Calculated properties

[transition-state theory on ωB97M-V//PBE0-D3(BJ)] the gas-phase reaction Mo(Me-amd)3 + H2 → MoH(Me-amd)2 + HMe-amd, Me-amd: N,N'-dimethylacetamidinato (remark: not checked against measurements; oxidative addition wasn't searched): log10 of the rate per molecule in s⁻¹ at a co-reactant partial pressure of 100 Pa and 200 °C = -13.2, log10 of the rate per molecule in s⁻¹ at a co-reactant partial pressure of 100 Pa and 300 °C = -10.2, log10 of the rate per molecule in s⁻¹ at a co-reactant partial pressure of 100 Pa and 400 °C = -8.1
[r²SCAN] baddeleyite (zirconia), point defect Ti_Zr, spin-polarized, total moment 0 μB at charge state 0 and 1 μB at charge state -1 (remark: such energies were too low in their lab check): vertical photoionisation energy for electron release from charge state -1 = 1.69 eV
[GGA-PBEsol] bare Ag(111) surface, band of the symmetric N-C stretch of CH3 bonded to N (one mode per cell) at the reacting site after the step SiMe3(NMe2) → SiMe3* + NMe2*, 1.2 nm² per periodic cell (remark: such values missed their lab check in r2SCAN+rVV10; the product may have lower forms): harmonic vibrational frequency = 922 cm-1
[r²SCAN+rVV10] F-substituted TiO2-terminated tetragonal SrTiO3(001), initially bare, with 0.8 O per nm² each swapped for 2 F, 1.21 nm² slab cell: highest occupied state of the slab's upper half relative to the vacuum level = -6.17 eV, E_CBM − E_vac for the slab's top half = -4.22 eV
[r²SCAN] rhombohedral lanthanum aluminate (R-3c), Mg_Al-V_O pair, lowest formation energy configuration for each q (remark: rough, as the host's stress is far from linear; not checked against measurements): pressure coefficient of the (+1/0) transition level relative to the valence band maximum = -1 meV/GPa, pressure dependence of the (+1/0) level depth below EC, d(EC − ET)/dP = -5 meV/GPa
[GGA-PBEsol] alpha-cristobalite SiO2 (101) surface carrying 4.9 × 10¹⁴ single silanols/cm², band of the bend of OH bonded to Hf (mixed with the torsion of OH bonded to Hf; one mode per cell) at the reacting site after the step O-HfBr3* + H2O → O-HfBr2(OH)* + HBr (earlier: HfBr4 binds at O-H and loses Br as HBr), 1.6 nm² per periodic cell (remark: such values missed their lab check in r2SCAN+rVV10; the product may have lower forms; less sure, as it couples to atoms that were held): harmonic vibrational frequency = 618 cm-1
[GGA-PBEsol] OH-terminated 4H-SiC(0001) (one OH per surface Si atom), band of the bend of OH bonded to Mo and Si (the higher in wavenumber of 2 such; one mode per cell) at the reacting site after the step O-H* + MoO2Cl2 → O-MoO2Cl* + HCl, 1.0 nm² per periodic cell (remark: not checked against measurements; an idealized termination; the product may have lower forms; rough, from few k-points): infrared band strength per cell, summed over the two in-plane axes = 470 km/mol
[r²SCAN ΔSCF on r²SCAN+rVV10 geometries] clean monoclinic HfO2(-111) slab, surface O atom (bonded to W of the adsorbate; 2.7 Å above the adsorbate-free surface's top heavy atom) beside the adsorbed product of the step WF5* → WF4* + F* (earlier: WF6 dissociates at its bond to F), θ = 0.76 nm⁻² (remark: its lab check passed, but had no case like this; the product may have lower forms): initial-state contribution to the O 1s core-level shift relative to the substrate peak = 0.99 eV